Calculated properties

According to r2SCAN+rVV10, tetragonal P42/nmc HfO₂ with Ca substituting 6.25% of the cation sites and charge-compensating vacancies on 3.12% of the O sites (epitaxially strained to the (001) plane of the polar phase at -2% biaxial strain, in its own lowest-energy orientation, single Hf₃₀Ca₂O₆₂ SQS) (remark: the tetragonal cell is distorted, and is tetragonal only on average) has a mean Ca bond length of 2.370 angstrom and a mean O bond length of 2.126 angstrom.